First-principles data

With DFT-r2SCAN, we obtain for an O atom (bonded to 2 Ga and 1 Zn; 3.83 Å from the defect) at interstitial H (charge +1; as a hydroxyl; nearest metals Ga at 2.4 Å, Ga at 2.5 Å, Zn at 2.9 Å, Zn at 3.1 Å and Ga at 3.2 Å) in amorphous InGaZnO4 of low density (5.24 g/cm³) (remark: such values missed their lab check; a learned potential made the glass; the sign means little, as η is near 1) a quadrupole coupling C_Q of ¹⁷O of 4.43 MHz and a field-gradient asymmetry η of 0.92.